Simulation summary

Formula & Symmetry & Case & Functional & Remark & ⁹³Nb NQCC [MHz] \\
\hline
monoclinic ZrO$_2$ & No. 14 & complex formed by O-site Cl and Zr-site Nb (Cl$_{O}$–Nb$_{Zr}$), charge +1, spin 1/2, on the O site with 3 Zr at a mean 2.09 Å, about C1 symmetry, nucleus: Nb with 6 O at 2.03 to 2.20 Å and 1 Cl at 2.37 Å, part of the defect and with the most spin & DD-PBE0 on HSE06 geometries & not checked against measurements & 72.3 \\
Mg1 O1 & No. 225 & Mg-site Nb (Nb$_{Mg}$), charge +1, spin 1, about D4h symmetry, nucleus: Nb with 6 O at 2.11 to 2.18 Å, part of the defect and with the most spin & PBEsol on HSE06 geometries & not checked against measurements & 55.6 \\